When the (0001) surface of Zr2PSe2 [R-3m] is calculated with r2SCAN+rVV10, the vacuum work function is 5.46 eV.
When a (211)-oriented Ga2AsSe surface [P4/mmm, no. 123] is calculated with PBEsol, the surface formation energy is 0.54 J/m².
We ran HSE06 on monoclinic lithium metastannate [C2/c, no. 15] and found that its computed bandgap energy is 5.10 eV.
We ran r2SCAN+U on NpTi2O6 [C2/m, no. 12] and found that its V/N is 12.4 Å^3/atom.
When Bi substituting for Te in Ag2HgSiTe2Se2 [C2, no. 5] is calculated with r2SCAN+rVV10, against HSE06's band edges, the position of the defect's donor level below E_CBM is 0.75 eV, the acceptor ionization energy is 0.77 eV, the trap depth of the deepest defect level, relative to the nearest band edge is 0.26 eV, the photon energy ħω_max at the maximum of the defect emission band is 0.54 eV and the classical energy barrier to non-radiative capture at the defect is 0.33 eV.
We ran r2SCAN+U+rVV10 on ScMo2O6 [P-1] and found that its E_f is -2.54 eV atom⁻¹.
When calcium nitride chloride [R-3m, no. 166] is calculated with HSE06, the E_f is -1.62 eV atom⁻¹.
We ran r²SCAN on the (110) surface of MnCo7 [Im-3m] and found that its surface formation energy is 2.42 J/m².